compound, symmetry, method, remark, ω_max(Γ) [cm^-1]
magnesium cadmium sulfide (MgCd5S6), "P3m1, no. 156", GGA-PBEsol, without LO-TO splitting, 362